Simulation summary

Compound; Space group; Case; Functional; Remark; Result
amorphous In-Ga-Zn oxide (In:Ga:Zn = 2:3:1); -; Ga atom (bonded to 5 O at 1.87 to 2.03 Å), defect-free, quenched sample 1; LAK on r2SCAN geometries; "such values missed their lab check; a learned potential made the glass"; quadrupole coupling C_Q of ⁷¹Ga 27.6 MHz
gas-phase dissociative electron attachment e⁻ + isoprene → CH3C(CH2)CHCH⁻ + H; -; parent molecule: 2-methyl-1,3-butadiene; PBE0-D3(BJ)//ωB97X-D3(BJ); not checked against measurements; thermochemical threshold energy at 0 K 3.63 eV
Zn(C2H5)2F on Ru(0001); -; -; optB88-vdW//rev-vdW-DF2; "the same calculation in rev-vdW-DF2 missed its lab check; some starts fell apart, so it may be short-lived"; formation energy (against Zn(s), CH4(g), HF(g) and H2(g)) 1.53 eV
AlN (zinc blende, compensating vacancies: 4.17% of cation sites, 4.17% of N sites); -; stress-free, Al46N46 cell; r2SCAN+rVV10; -; volume per cation site 21.03 Å³
amorphous HfO2 with 6.7 OH/nm²; -; "reaction [C4H10O3P]H* + HfI4 → [C4H10O3P]HfI3* + HI at a full inhibitor layer of butylphosphonic acid (bound by BuPO3H2 + OH* → PC4H10O3* + H2O; 3.3 per nm²), 1.19 nm² cell"; ωB97M-V//r2SCAN+rVV10; "not checked against measurements; one patch of a glass that a learned potential made; the top may be a constrained point on the way into the layer"; transition-state energy (relative to the separated reactants) -0.61 eV
aqueous cleavage of the Si-N bond of Si(NH2)2(OH)-NHSiH3 (a cluster model of silicon nitride) by HO2⁻ (keeping its O-O bond); -; 3 further explicit waters, etchant at 1 mol/L, associative path; LC-ωPBE-D3(BJ)/SMD//B3LYP-D4; "this method missed its lab check; in ωB97M-V/SMD it lies below a neighboring minimum, so is no barrier from that side"; Gibbs energy of the second transition state relative to the separated reactants (H transfer, 25 °C) 26.4 kJ/mol
ZrO2; Pca21; Cl on O's site, on the 4a site with 3 Zr + 1 O neighbours at a mean 2.23 Å; DFT-r2SCAN; this charge state isn't settled; Bader charge of the Cl atom (defect charge -3) -0.72 e
a-Ga-Zn-O (cation ratio Ga:Zn = 1:1); -; Zn atom (bonded to 4 O at 1.88 to 2.07 Å), defect-free, quenched sample 2; HSE06 on r2SCAN geometries; "such values missed their lab check; a learned potential made the glass"; quadrupole coupling C_Q of ⁶⁷Zn -23.9 MHz
B adatom on Rh(111) precovered with 23.8 B atoms per nm²; -; 1.01 nm² cell; r2SCAN+rVV10//rev-vdW-DF2; "the same calculation in rev-vdW-DF2 missed its lab check on clean surfaces; the surface itself rearranges; the layer has a lower arrangement that the search missed; the slab's lower magnetic state isn't used"; "formation energy (against BH3(g) and H2(g)) -1.99 eV; change in adsorption energy from the clean surface (positive if weaker) -0.55 eV"
cubic zinc-blende AlN with 8.33% of the cations substituted by Ca and 8.33% by Zr; -; stress-free, one quasi-random Al40Ca4Zr4N48 cell; DFT-PBEsol; not checked against measurements; lattice constant a 4.491 Å
amorphous In-Zn oxide (In:Zn = 1:3); -; "hydroxyl's O at interstitial H (charge -1; with two electrons trapped on metals)"; HSE06 ΔSCF on r2SCAN geometries; "a learned potential made the glass; without the cell's charged background, about 0.2 eV higher per unit of positive charge; most sites may ionize in a larger cell; some sites include a lasting rearrangement of the glass; most sites are probably less stable than at charge +1"; "core-level O 1s binding-energy shift (relative to its element's mean in the defect-free film, mean over 16 sites) 0.95 eV; core-level O 1s binding-energy shift (relative to its element's mean in the defect-free film, lowest of 16 sites) 0.09 eV; core-level O 1s binding-energy shift (relative to its element's mean in the defect-free film, highest of 16 sites) 1.79 eV; core-level O 1s binding-energy shift (relative to its element's mean in the defect-free film, mean over the 8 sites where it's bonded to 1 In and 2 Zn) 1.10 eV; core-level O 1s binding-energy shift (relative to its element's mean in the defect-free film, mean over the 3 sites where it's bonded to 3 Zn) 0.58 eV"
clean Mo(110) surface; -; "reaction MoO2Cl2 → MoOCl2* + O* at a full inhibitor layer of butanal (bound by butanal → C4H7O* + ½ H2; 5.9 per nm²), 1.54 nm² cell, gas at 10 Pa"; transition-state theory on optB88-vdW//r2SCAN+rVV10; "not checked against measurements; from a constrained structure, not a true saddle; the adsorbed precursor is ionized, so this holds only at about one per cell; the rate leaves out the wait in a deeper state, so may be far too fast; the top may be a constrained point on the way into the layer; with estimated vibrations"; "log10 of the net rate per site in s⁻¹, ignoring competing reactions (250 °C) -7.3; log10 of the net rate per site in s⁻¹, ignoring competing reactions (400 °C) -6.1; log10 of the net rate per site in s⁻¹, ignoring competing reactions (550 °C) -7.1"
wurtzite-type GaN with ytterbium substituted on 25% of the cation sites; -; stress-free, one quasi-random Ga36Yb12N48 cell; DFT-PBEsol; not checked against measurements; "lattice constant a 3.324 Å; lattice constant c 5.252 Å"
amorphous In-Ga-Zn-O (In:Ga:Zn = 1:3:2); -; O atom (bonded to 2 Ga and 1 Zn at 1.85 to 1.92 Å) (the 2nd highest in coupling of 3 such), defect-free, quenched sample 7; HSE06 on r2SCAN geometries; "such values missed their lab check; a learned potential made the glass"; quadrupole coupling C_Q of ¹⁷O 4.47 MHz
HfF4 bulk phase; C2/c; etch reaction HfF4(s) + 4 HCOOH(g) → Hf(HCOO)4(g) + 4 HF(g); HSE06-D3(BJ)//r2SCAN+rVV10; only r2SCAN+rVV10 has a lab check's verdict; overall reaction energy per atom removed 3.12 eV
surface-bound SiHCH3 on PtSi (011) in the b < a < c axis setting, Si-terminated; -; -; RPBE//rev-vdW-DF2; the same calculation in rev-vdW-DF2 missed its lab check; formation energy (against CH4(g), SiH4(g) and H2(g)) 0.23 eV
Si dangling bond back-bonded to one Ge, one O and one Si near the interface of HfO2/SiO2 on Si0.5Ge0.5(001) pseudomorphically strained to Si; -; 0.4 Å into the Si0.5Ge0.5 from interface 4, the lower (001) face of Si0.5Ge0.5 against SiO2, total charge 0, reaction: Si-H → bare Si + H in a nearby bond; r2SCAN + transition-state theory with a kT/h prefactor; "one path at one site in one model; the bonds that change differ from those named; the same calculation in HSE06 missed its lab check"; "log10 of the zero-point-corrected forward rate per second (at 125 °C) -21.1; log10 of the zero-point-corrected forward rate per second (at 400 °C) -7.0; log10 of the zero-point-corrected reverse rate per second (at 125 °C) 0.6; log10 of the zero-point-corrected reverse rate per second (at 400 °C) 5.9"
gas-phase dissociation i-C3F7 → C3F6 + F; -; parent molecule: heptafluoroisopropyl radical; r2SCAN-D4//ωB97X-D3(BJ); not checked against measurements; bond dissociation energy at 0 K 3.04 eV
wurtzite GaN; P63mc; Ni on Ga's site, charge 0, spin 3/2, about C3v symmetry, nucleus: Ga with 4 N at 1.95 Å, 5.18 Å from the atom with the most spin; DD-PBE0 on HSE06 geometries; the isotropic part lacks core polarization; "isotropic ⁶⁹Ga hyperfine coupling a -1.62 MHz; axial ⁶⁹Ga hyperfine coupling b (A∥ = a + 2b) 0.03 MHz"
elementary step CCCC* → CCC* + C* on NiSi2(111) with Si termination; -; -; r2SCAN+rVV10//rev-vdW-DF2; "not checked against measurements; the surface itself rearranges"; reaction energy (each species adsorbed separately) 1.38 eV
the gas-phase dissociative ionization e⁻ + SeO3 → SeO2 + O⁺ + 2 e⁻; -; -; r2SCAN-D4//ωB97X-D3(BJ); not checked against measurements; thermochemical threshold energy at 0 K 15.92 eV
Al-terminated (001) surface of θ-CuAl2 with one first-layer Al atom replaced by Zn; -; -; BEEF-vdW on rescaled rev-vdW-DF2 geometries; the same calculation in rev-vdW-DF2 missed its lab check on pure metals; "substitution energy (Zn taken from solid Zn, Al returned to solid Al) -0.06 eV; segregation energy (from the like site 4.7 Å deep, negative if this site is favored) -0.30 eV"
Bi5Cu4S10; C2/m; r2SCAN structure, axes b < c < a; r2SCAN + SOC + Boltzmann transport with a constant mean free path; "the same calculation in r2SCAN missed its lab check; a component's sign depends on the scattering that is assumed; so anisotropic that a polycrystal's value can lie far from the mean"; ordinary weak-field Hall coefficient at 295 K (negative if electron-like) (averaged over directions) 16.3 ×10⁻¹⁰ m³/C
amorphous In-Ga-Zn-O (In:Ga:Zn = 1:1:2); -; "Zn atom (bonded to 5 O; to 4 O without the defect; 2.51 Å from the defect) at interstitial H (charge +1; as a hydroxyl; nearest metals In at 2.5 Å, Zn at 2.5 Å, Zn at 2.5 Å, Ga at 2.9 Å and In at 3.2 Å)"; HSE06 on r2SCAN geometries; "such values missed their lab check; a learned potential made the glass"; quadrupole coupling C_Q of ⁶⁷Zn -20.1 MHz